First-principles data

formula  symmetry  system  method  remark  result
Ta2FeS6  C2/m, monoclinic  neutral S vacancy defect (site 2 of 3), 27-atom cell  rVV10  -  electronic DOS in a window of about ±0.4 eV centered on the Fermi energy 0.353 states/eV per atom; spin polarization near the Fermi level -45.30 %; net magnetic moment of the simulation cell (spin only) 6.415 μB; maximum local spin moment 2.746 μB
RhZr4Ge  I422, tetragonal  substitutional Hf impurity at the Zr site, 1 in 16  BEEF-vdW  -  electronic DOS in a window of about ±0.4 eV centered on the Fermi energy 1.010 states/eV per atom
uranium oxysulfide  P4/nmm, tetragonal  substitutional Br impurity at the S site, 1 in 8  r2SCAN meta-GGA  doubtful  electronic DOS in a window of about ±0.4 eV centered on the Fermi energy 0.583 states/eV per atom; spin polarization near the Fermi level 94.98 %
AlPd4Ti3  Pmma, orthorhombic  neutral Ti vacancy defect (site 3 of 3), 32-atom cell  HSE03  -  electronic DOS in a window of about ±0.4 eV centered on the Fermi energy 0.495 states/eV per atom; spin polarization near the Fermi level 24.76 %; net magnetic moment of the simulation cell (spin only) 9.903 μB; maximum local spin moment 1.056 μB
Zn2AuRu  P4/mmm, tetragonal  -  r2SCAN+SOC  -  electronic DOS in a window of about ±0.4 eV centered on the Fermi energy 0.386 states/eV per atom
IrCs2ClBr5  I4mm, tetragonal  substitutional Sb impurity at the Ir site, 1 in 4  DFT (PBEsol)  -  electronic DOS in a window of about ±0.4 eV centered on the Fermi energy 0.597 states/eV per atom; spin polarization near the Fermi level -19.94 %; net magnetic moment of the simulation cell (spin only) 2.153 μB; maximum local spin moment 0.420 μB
WMoGe2Si2  Amm2  -  HSE06 hybrid DFT  -  electronic DOS in a window of about ±0.4 eV centered on the Fermi energy 0.086 states/eV per atom
Zr2Hf4CO2  C2/m, monoclinic  -  DFT (PBEsol)  -  electronic DOS in a window of about ±0.4 eV centered on the Fermi energy 0.747 states/eV per atom; Voigt–Reuss–Hill shear modulus 78.79 GPa; Young's modulus (Voigt–Reuss–Hill average) 206.0 GPa; highest zone-center phonon frequency of the computed cell 586.6 cm^-1; excess enthalpy over a mechanical mixture of P-31m Zr6CO2 and P-31m Hf6CO2 -1.476 meV/atom; polycrystalline Poisson's ratio ν (Hill average) 0.307
Mo5W4Nb  P4/mmm, tetragonal  neutral Mo-on-Nb antisite, 40-atom cell  r2SCAN+SOC  -  electronic DOS in a window of about ±0.4 eV centered on the Fermi energy 0.487 states/eV per atom
Nb8Ta3  C2/m, monoclinic  substitutional Hf impurity at the Ta site (site 1 of 2), 16.7% Hf  optPBE-vdW  -  electronic DOS in a window of about ±0.4 eV centered on the Fermi energy 1.431 states/eV per atom
ordered Ba0.75Sr0.25Mg2  R3m, rhombohedral  substitutional Ca impurity at the Mg site (site 4 of 4), 1 in 32  r2SCAN+SOC  -  electronic DOS in a window of about ±0.4 eV centered on the Fermi energy 0.839 states/eV per atom
δ-AuSn  P63/mmc  Pd substituting for Au, 1 in 16  HSE06 hybrid DFT  -  electronic DOS in a window of about ±0.4 eV centered on the Fermi energy 0.292 states/eV per atom
Sn3Pt2  P6_3/mmc, hexagonal  substitutional Ag impurity at the Pt site, 8.33% Ag  DFT (PBEsol)  -  electronic DOS in a window of about ±0.4 eV centered on the Fermi energy 0.317 states/eV per atom
Ge2C  I4_1/amd, tetragonal  neutral interstitial O atom, 30-atom cell  r2SCAN+rVV10  -  electronic DOS in a window of about ±0.4 eV centered on the Fermi energy 0.095 states/eV per atom
Ni4TiHf2Ge4  Immm, orthorhombic  -  r2SCAN meta-GGA  -  electronic DOS in a window of about ±0.4 eV centered on the Fermi energy 0.407 states/eV per atom
AuBa2  I4/mmm, tetragonal  -  DFT (PBEsol)  -  electronic DOS in a window of about ±0.4 eV centered on the Fermi energy 0.882 states/eV per atom